formula, space group, functional, remark, formation energy from the elements [eV atom⁻¹]
Zr3AlC, Pm-3m, r2SCAN, -, -0.63
trigonal intermetallic NiCuAl2, P3m1, r2SCAN, -, -0.09
La2Ir, P-3m1, PBEsol, -, -0.51
monoclinic Cu2CoIrS4 (copper cobalt iridium sulfide), Pm, r2SCAN+rVV10, -, -0.43
trigonal C2Nb3P2V, P3m1, HSE06, -, -0.90
rhombohedral BiORbTe, R3m, r2SCAN, -, -0.88
orthorhombic NbMo2VSi4 (niobium molybdenum vanadium silicide), Pmm2, r2SCAN+D3(BJ)+SOC, doubtful: it includes the strain energy of another functional's geometry, -0.26
orthorhombic intermetallic LaYGaSn, Amm2, r2SCAN, -, -0.82
KLi2Bi, Pmmn, HSE06, -, -0.58
ScRu3C, Pm-3m, r2SCAN, -, -0.34
rhombohedral Cd4Zn3Te7 (cadmium zinc telluride), R3m, PET-OMat-S (machine-learned potential), -, -0.45
triclinic AgCuGeS3SeSr, P1, PBEsol, -, -0.75
trigonal GaAl2Sb3 (gallium aluminum antimonide), P31m, LDA, doubtful: it includes the strain energy of another functional's geometry, -0.14
hexagonal intermetallic YNi3Cu2, P6/mmm, HSE06, -, -0.19
tetragonal Pd3NiSi2 (palladium nickel silicide), P-4m2, r2SCAN, -, -0.53
cubic Ti3SnH (titanium tin hydride), Pm-3m, HSE06, -, -0.46
rhombohedral intermetallic SrYAlGa3, R3m, HSE06, -, -0.47
monoclinic Hf2ZrTi3N6 (hafnium zirconium titanium nitride), C2/m, rev-vdW-DF2, doubtful: it includes the strain energy of another functional's geometry, -1.95
triclinic F12MgSb2, P-1, rVV10, -, -2.59
orthorhombic intermetallic Nb5Mn, Cmmm, PET-OMat-S (machine-learned potential), -, 0.01
GaSc2Al3N6, P3m1, PET-OMAD-S (machine-learned potential), -, -1.36
Na2ScSbS4, P2/m, HSE06, -, -1.31
tetragonal intermetallic Hf3Fe2Ni, P4/mmm, PBEsol, -, -0.36
tetragonal intermetallic TiW2Ir, P42/mmc, PBEsol, -, -0.30